crystal, method, minimum Si-C distance to the leaving ligand in the reactant [angstrom], "max. Si-C bond length, leaving ligand in reactant [angstrom]", total Wiberg-Mayer bond index to the leaving ligand, relaxed force constant of the dissociating bond [N/m], "Σq_Bader over the atoms of the leaving ligand, reactant state [e]", electronic dissociation energy to unrelaxed fragments [kJ/mol]
gas-phase reaction Si(allyl)Cl3 → SiCl3 + allyl, PBE0-D3(BJ), 1.859, 3.718, 0.87, 285, -0.63, 379